crystal & space group & system & functional & result \\
\hline
(100) CaCuMg surface & P4/nmm & 12.7 Å film & r2SCAN & mean NN distance 2.806 Å; slab thickness between the outermost nuclei 10.80 Å; shortest nearest-neighbor distance 2.613 Å \\
Mg2SiO4 (magnesium orthosilicate) & Cmc21 & Ru(Si), 1 in 6 & PBEsol & net magnetic moment of the simulation cell (spin only) 2 μ_B \\
Pb4S2Se3Sn & R3m & Bi(Se) (site 3 of 3), 1 in 12 & PET-MAD-S 1.6 (machine-learned potential) & substitution energy E_sub 1.9 eV \\
(11-20) InPSZn surface & R3m & 8.0 Å film & r2SCAN+D3(BJ) & surface energy γ 0.7 J m-2 \\